{"compound": "wurtzite GaN", "space_group": "P63mc, #186", "system": "F–Ca defect pair (F_{i}–Ca_{Ga}), charge -1, spin 1/2, about C1 symmetry, nucleus: Ga with 4 N at 1.95 to 2.04 Å and 1 F at 2.00 Å, 2.04 Å from the atom with the most spin", "method": "HSE06", "nuclear quadrupole coupling constant (NQCC) of gallium-69 [MHz]": 24.0, "nuclear quadrupole coupling asymmetry η": 0.52, "atomic spin population (Voronoi partitioning) [electrons]": -0.005, "l = 0 projected spin population in the atom's PAW sphere [electrons]": -0.003, "integrated p spin density inside the atomic PAW sphere [electrons]": -0.008, "d-orbital spin population in the atom's PAW sphere [electrons]": 0.003}